Calculated properties

monoclinic HfTi2SiO8 (#6); rSCAN; mean electron effective mass: 1.11 m_e